DFT results

C in Fd-3m, Be on C's site next to O on C's site, charge -2, Cs symmetry by RPBE at r2SCAN's lattice => ⟨d(O–C)⟩ over 2 C neighbors of the defect O 1.439 Å, Be–O bond length at the defect 1.590 Å